Simulation summary

formula; symmetry; theory; root-mean-square Fermi speed ⟨v_F²⟩^(1/2) [10⁵ m/s]
In3MgSr; I-4m2; r²SCAN; 9.29